Crystal; Method; Remark; E_f [eV per atom]
orthorhombic CsPbBr3; r²SCAN-L; doubtful: it includes the strain energy of another functional's geometry; -1.58